Crystal	Space group	System	lab value	Functional	Remark	Result
monoclinic BiSr2SbO6	P21/c	-	-	r²SCAN	-	net magnetic moment μ 0.00 μB per atom
triclinic NbHf6GdO16	P1	-	-	r²SCAN	-	enthalpy of formation -3.66 eV atom⁻¹
tetragonal Ga2MgSiN4	I-42m	-	-	r2SCAN+rVV10	-	V/N 10.9 Å³/atom
monoclinic Si3N4	C2/m	-	Si3N4 (amorphous): band gap 5.0 eV (stoichiometric)	r²SCAN	-	calculated E_gap 3.74 eV
triclinic Ti7Ba31KPN32	P1	-	-	r2SCANh	-	calculated E_gap 1.88 eV
rhombohedral W4Ta	R-3m	-	-	r²SCAN	-	net magnetic moment μ 0.00 μB per atom
tetragonal Th2HSe	P4/nmm	-	-	r²SCAN	-	B0 83 GPa
monoclinic ordered Hf0.4Zr0.2Ti0.4OsIrAl	C2	-	-	r²SCAN	-	shear elastic modulus 141 GPa; elastic modulus 355 GPa
trigonal Bi2Se3	P-3c1	(0001) surface plane	-	r2SCAN+rVV10	-	ionization potential 6.02 eV
trigonal InGeO3	P-31m	-	-	r²SCAN	-	ρ 5.35 g/cm³; formation energy with respect to competing phases 84 meV/atom; crystal binding energy relative to isolated atoms 4.60 eV atom⁻¹
hexagonal CaLiAs	P-62m	-	-	HSE	-	calculated E_gap 1.97 eV
Ba2Sc2O5	Pbcm	-	-	HSE	-	calculated direct gap Eg^dir 4.18 eV; calculated band gap including spin-orbit coupling 4.17 eV
tetragonal BiRu2NbZr4Ba	P4/nmm	-	-	r²SCAN	-	ρ 7.79 g/cm³; formation energy with respect to competing phases 103 meV/atom; crystal binding energy relative to isolated atoms 5.61 eV atom⁻¹; total density of states (TDOS) at EF 0.63 per eV per atom
monoclinic SnGa2ZnAs2P2	C2	-	-	r2SCAN+rVV10	-	ρ 4.96 g/cm³; formation energy with respect to competing phases 24 meV/atom; crystal binding energy relative to isolated atoms 3.40 eV atom⁻¹
YbMn2AsN	Cmcm	-	-	r²SCAN	-	B0 80 GPa
monoclinic ordered Mg1.25Cd0.75HfO4	C2	-	-	r2SCAN+rVV10	-	ρ 6.82 g/cm³; formation energy with respect to competing phases 50 meV/atom; crystal binding energy relative to isolated atoms 6.02 eV atom⁻¹
monoclinic HfCe2O5	C2/c	-	-	r²SCAN	-	B0 146 GPa
monoclinic InHg2AgS4	Cm	-	-	r2SCAN+rVV10	-	B0 56 GPa
monoclinic BiLaO4	P21/c	-	-	r²SCAN	-	enthalpy of formation -2.17 eV atom⁻¹
hexagonal Ru2Ba5O9Cl2	P63/mmc	-	-	HSE	-	calculated direct gap Eg^dir 2.82 eV
tetragonal SnIn2CdAs4	I-42m	(102) surface plane	-	r²SCAN	-	non-dissociative H2 adsorption energy with the r2SCAN functional -0.05 eV
AlTiO3	C2	-	-	r2SCAN+U	-	enthalpy of formation -3.24 eV atom⁻¹
tetragonal Zn3Hg3Se4S2	P-4m2	(001) surface plane	-	r2SCAN+rVV10	may be polar	surface energy per unit area 1.34 J m-2
rhombohedral Ga4Li3AsTe6	R3	-	-	r²SCAN	-	enthalpy of formation -0.68 eV atom⁻¹